- MgZn3Se4 [P-43m], substitutional Ta on the Mg site, ordered phase of the alloy: r²SCAN nearest-neighbour Ta–Se distance, charge state +3 2.44 angstrom, Ta dopant offset from the lattice site at q = +3 0.02 angstrom, nearest-neighbour Ta–Se distance, charge state +2 2.47 angstrom, Ta dopant offset from the lattice site at q = +2 0.00 angstrom, nearest-neighbour Ta–Se distance, charge state +1 2.53 angstrom, Ta dopant offset from the lattice site at q = +1 0.01 angstrom